Calculated properties

ordered Si₀.₂₅Ge₀.₇₅ (P4̄m2, No. 115), under biaxial strain of +3.6% in the (001) plane, other dimensions fixed | DFT-PBEsol | minimum optical phonon frequency ω_min at the Γ point (imaginary modes negative): 87.29 cm-1
magnesium iodide (R3̄m, No. 166), ε_biax = -0.8% in the (0001) plane | vdW-DF | minimum optical phonon frequency ω_min at the Γ point (imaginary modes negative): 62.80 cm-1
hcp tin | GFN1-xTB (tight binding) | minimum optical phonon frequency ω_min at the Γ point (imaginary modes negative): 92.92 cm-1
CdI2-type tin(IV) selenide | r²SCAN+rVV10 | minimum optical phonon frequency ω_min at the Γ point (imaginary modes negative): 122.4 cm-1